Calculated properties

Q: What does PBEsol give for Ir4Pt4CuNi5 [P-1]?
A: The electronic density of states near the Fermi level (within about 0.4 eV) is 1.433 states/eV per atom, the spin polarization ratio near the Fermi energy is -1.56 %, the highest spin moment of any atom is 0.066 μ_B and the ΔE_mix vs. C2/m Ir2Pt2Cu3 and C2/m Ir2Pt2Ni3 is -5.536 meV atom⁻¹.

Task: estimate the vdW-DF3-opt1 result for a (010)-oriented surface of YSbS3 [P21/m, #11] (12.2 Å film) (remark: doubtful: it includes the strain energy of another functional's geometry).
Answer: surface energy per unit area 0.72 J/m^2